Computed values

RPBE predicts that nickel replacing aluminum at an asymmetric Σ27 (1 -4 1)/(-11 -4 5) grain boundary with 35.4° misorientation in CsCl-structured NiAl (lowest-energy of the configurations sampled, 1.92 antisite atoms nm⁻²) (remark: not checked against measurements) has a mean segregation energy E_seg per antisite atom referenced to a substitutional site in bulk NiAl (negative = favorable) of -0.65 eV.